Computed values

NiCrO4 (Cmcm) | Meep, on r²SCAN with the gap of HSE06 | wire grid polarizer contrast ratio at 193 nm: 26.2 dB | 193 nm transmittance as a wire-grid polarizer: 28 %
In2O3 (C2/m) | r²SCAN | net spin moment: 0.00 Bohr magnetons per atom